1. WBr3* → WBr2* + Br* on the Si-terminated tetragonal WSi2(112) surface: harmonic transition-state theory on rev-vdW-DF2 (remark: this method missed its lab check on barriers) log10 of the forward rate constant in s⁻¹ at 200 °C 10.4, log10 of the forward rate constant in s⁻¹ at 300 °C 10.7, log10 of the forward rate constant in s⁻¹ at 400 °C 11.0, log10 of the reverse rate constant in s⁻¹ at 300 °C, per site at unit coverages 8.4
2. the reaction cyclo[CH2CH2CHCHCH]* → CpH* + H* on Rh(111): harmonic transition-state theory on r2SCAN+rVV10//rev-vdW-DF2 (remark: the same calculation in rev-vdW-DF2 missed its lab check on barriers; the saddle is mainly another motion than the bond's breaking; the slab's lower magnetic state isn't used) log10 of the forward rate constant in s⁻¹ at 200 °C 8.8, log10 of the forward rate constant in s⁻¹ at 300 °C 9.4, log10 of the forward rate constant in s⁻¹ at 400 °C 9.9, log10 of the reverse rate constant in s⁻¹ at 300 °C, per site at unit coverages 4.8
3. decomposition of adsorbed Ni(cyclo[CCHCHCHCH]) to an adsorbed nickel atom and adsorbed cyclo[CCHCHCHCH] on the silicon-terminated (111) surface of NiSi2: harmonic transition-state theory on optB88-vdW//rev-vdW-DF2 (remark: the same calculation in rev-vdW-DF2 missed its lab check on barriers; no saddle was found on the path) log10 of the forward rate constant in s⁻¹ at 200 °C 6.6, log10 of the forward rate constant in s⁻¹ at 300 °C 7.9, log10 of the forward rate constant in s⁻¹ at 400 °C 8.8, log10 of the reverse rate constant in s⁻¹ at 300 °C, per site at unit coverages 10.4
4. the reaction CH3OH* → CH3* + OH* on Si-terminated NbSi2(10-12): harmonic transition-state theory on rev-vdW-DF2 (remark: this method missed its lab check on barriers; a structure isn't fully relaxed; a lower path, on which other bonds change too, may exist) log10 of the forward rate constant in s⁻¹ at 200 °C 5.3, log10 of the forward rate constant in s⁻¹ at 300 °C 6.8, log10 of the forward rate constant in s⁻¹ at 400 °C 7.9, log10 of the reverse rate constant in s⁻¹ at 300 °C, per site at unit coverages -9.7, log10 of the reaction probability per incident gas molecule at 300 °C -4.5